Calculated properties

r2SCAN+rVV10 gives the NbO<sub>4</sub>W(110) surface [I4<sub>1</sub>md] (7.3 Å film) a D(E) averaged from about 0.2 eV below to about 0.2 eV above E<sub>F</sub> of 0.184 states/eV per atom.

hybrid DFT (HSE06) predicts that La substituting for Y in Y2Rh3PdGa4 [C222] (1 in 6) has a D(E) averaged from about 0.4 eV below to about 0.4 eV above E<sub>F</sub> of 0.424 states/eV per atom.

DFT-PBEsol gives a sheet of Mo4TeSe2S5 (remark: doubtful) a conduction band minimum below the vacuum level of 3.80 eV.

HSE06+D3(BJ) predicts that In3GaTeSe3 [Pm] has a m<sub>e</sub>* of 0.13 mₑ.

r2SCAN+SOC gives the N<sub>4</sub>ScZr<sub>4</sub>(001) surface [I4/m] (4.5 Å film) (remark: doubtful: it includes the strain energy of another functional's geometry) a surface formation energy of 1.56 J m-2.

r2SCAN-L predicts that AgCu<sub>2</sub>I<sub>4</sub> [P-42m] has a D(E) averaged from about 0.4 eV below to about 0.4 eV above E<sub>F</sub> of 0.831 states/eV per atom.

vdW-DF2 predicts that V substituting for W (15-fold site) in W3FeB3 [Cmcm] (1 in 18) has a D(E) averaged from about 0.4 eV below to about 0.4 eV above E<sub>F</sub> of 0.529 states/eV per atom.

DFT (r2SCAN) predicts that the (001) surface of Ti2NbSn [Cmcm] (7.1 Å film) has a mean nearest-neighbor separation of 2.767 Å, a z<sub>max</sub> − z<sub>min</sub> of the slab's atomic positions of 5.228 Å and a minimum nearest-neighbour distance of 2.722 Å.

DFT-PBEsol gives a neutral Sb vacancy (V<sub>Sb</sub>) in Pt<sub>5</sub>SbSn [P4/mmm] (28-atom cell) (remark: doubtful: the average over energy may be far from the value at the Fermi level itself, and can even change the other way) a D(E) averaged from about 0.4 eV below to about 0.4 eV above E<sub>F</sub> of 0.400 states/eV per atom.

hybrid DFT (HSE06) gives In at the Al position (In<sub>Al</sub>) in AlFeMnMoV [R3m] (1 in 7) a substitution energy of 2.17 eV.

DFT (r2SCAN) gives Nb at the Zr position (Nb<sub>Zr</sub>) in Rh<sub>2</sub>ScZr [Fm-3m] (1 in 8) an a-axis length of 6.486 Å, a ⟨d<sub>NN</sub>⟩ (dopant site, 8-fold coordination) of 2.755 Å and a relative change in mean atomic volume of -0.552 %.

DFT-PBEsol predicts that Au at the Co position (Au<sub>Co</sub>) in CoLa<sub>5</sub>Sn [P4/mmm] (1 in 4) has a substitution energy of -1.18 eV.

DFT (r2SCAN) predicts that Hg at the Ga position (Hg<sub>Ga</sub>) (site 1 of 3) in Ga<sub>4</sub>NiSr<sub>2</sub>Zn<sub>3</sub> [C222] (1 in 12) has a D(E) averaged from about 0.4 eV below to about 0.4 eV above E<sub>F</sub> of 0.448 states/eV per atom.

sX-LDA predicts that a neutral Se interstitial (Se<sub>i</sub>) in Al<sub>2</sub>Se<sub>5</sub> [C2/m] (35-atom cell) has a theoretical largest gap near E<sub>F</sub> of 1.037 eV and a theoretical electronic gap between occupied and empty levels of 1.037 eV.

DFT-PBEsol predicts that the CsK<sub>2</sub>O<sub>4</sub>Os(100) surface [I-4m2] (9.6 Å film) has a theoretical bandgap energy of 0.00 eV.

r2SCAN+rVV10 predicts that the Ge<sub>2</sub>Sn(110) surface [Imma] (9.9 Å film, hydrogen-capped) (remark: doubtful: it includes the strain energy of another functional's geometry) has a surface energy referenced to the bulk and molecular H<sub>2</sub> of 0.468 J m-2.

DFT (r2SCAN) gives N substituting for O in Nb2O2F3 [C2/c] (1 in 8) a D(E) averaged from about 0.4 eV below to about 0.4 eV above E<sub>F</sub> of 0.326 states/eV per atom.

WC predicts that Ga substituting for Sn in Zr5SnGe2 [Fmmm] (1 in 4) has a D(E) averaged from about 0.4 eV below to about 0.4 eV above E<sub>F</sub> of 0.986 states/eV per atom.

PET-OMAD-S (machine-learned potential) gives a neutral Se antisite on the Ag site (Se<sub>Ag</sub>) (site 3 of 3) in Ag<sub>5</sub>Se<sub>6</sub>Sn [C2/m] (36-atom cell, from the pure elements) a formation energy of 0.24 eV.

N12 gives Cl substituting for O (3-fold site) in SrTi2Nb2O6 [Cmmm] (1 in 18) (remark: doubtful: it includes the strain energy of another functional's geometry) a substitution energy of 3.07 eV.

DFT-PBEsol gives a neutral O vacancy (V<sub>O</sub>) (next to 1 Fe) in BiFe<sub>2</sub>O<sub>6</sub>Sc [Amm2] (30-atom cell, from the pure elements) (remark: not the ground state) a formation energy of 3.10 eV.

hybrid DFT (HSE06) gives the CaMg<sub>5</sub>P<sub>4</sub>(11-20) surface [P-3m1] (4.2 Å film) a surface formation energy of 0.85 J m-2.

DFT-PBEsol gives the (010) surface of Sr5SnSe6 [C2/m] (6.5 Å film) a valence band maximum below the vacuum level of 3.24 eV.

DFT (r2SCAN) gives the AlBiTe<sub>3</sub>(110) surface [P2<sub>1</sub>/m] (11.1 Å film) a valence band maximum below the vacuum level of 5.64 eV.